Computed values

Measurements on undoped TiS3 (P21/m) find a band gap of 1.3 eV. With HSE06+D3(BJ), we obtain for Al incorporated on the Ti sublattice in TiS3 (P21/m) (1 of 8 replaced) (remark: doubtful) a computed largest spacing between adjacent energy levels near the Fermi level of 0.742 eV, a cell spin magnetic moment of 0.500 μB and a maximum site-projected spin moment of 0.091 μB.
Calculations on Pt6Cu8SnPb (P-1) with HSE06 hybrid DFT (remark: doubtful: it includes the strain energy of another functional's geometry) yield a ΔE_mix vs. C2/m Pt3Cu4Sn and C2/m Pt3Cu4Pb of 1.066 meV/atom.